Calculated properties

orthorhombic Zn4AgRhLa2 in Amm2; r²SCAN; mean Bader charge (La): 1.38 e; mean Bader charge (Rh): -1.11 e; mean Bader charge (Ag): -0.79 e; mean Bader charge (Zn): -0.21 e
triclinic C9H12Cl2N4 in P-1; r2SCAN+rVV10; mean Bader charge (C): 0.45 e; mean Bader charge (H): 0.18 e; mean Bader charge (N): -1.29 e; mean Bader charge (Cl): -0.50 e
orthorhombic Ca4PS2 in Cmcm; r2SCAN+rVV10; mean Bader charge (Ca): 1.40 e; mean Bader charge (P): -2.12 e; mean Bader charge (S): -1.58 e
orthorhombic InRh2Mg2 in Immm; r²SCAN; mean Bader charge (Mg): 1.56 e; mean Bader charge (Rh): -1.64 e; mean Bader charge (In): 0.15 e